DFT results

Formula & Symmetry & Case & Theory & Cell volume per atom [Å3/atom] \\
\hline
BiO6PbPt & P312 & -1.2% isotropic strain within the (0001) plane & HSE & 13.6 \\
Ag2LiNbS4 & P-42m & - & vdW-DF3-opt1 & 26.0 \\
BiGeSe3 & P-31m & - & DFT-LDA & 26.3 \\
ordered In0.5Al0.5N & Pmm2 & - & DFT-LDA & 12.5 \\
Hg3In3As2PSe3 & Cm & - & N12 & 28.2 \\
KSbTe2 & R-3m & - & PET-OMAD-S+D3(BJ) (machine-learned potential) & 32.8 \\
PtRu & Pmmn & - & AM05 & 14.0 \\
O5PbTi2 & C2 & - & HSE & 12.3 \\
Hf2OTi2 & P4/mmm & - & rev-vdW-DF2 & 16.0 \\
Al2MoTi2 & C2/m & - & GGA-PBEsol & 15.6 \\
AlC2Hf4Ti & P-6m2 & - & r²SCAN & 16.7 \\
Hf3P4Ta & P3m1 & - & DFT-LDA & 16.8 \\